Computed values

With PBEsol, we obtain for SrAu3Ag2 [P6/mmm] (remark: without LO-TO splitting) a top optical phonon of 187 cm⁻¹.